Simulation summary

Within PBE, rhombohedral ScInN₂(101̄0) (R3̄m) (thickness t = 3.8 Å) is found to have an IP of 4.16 eV.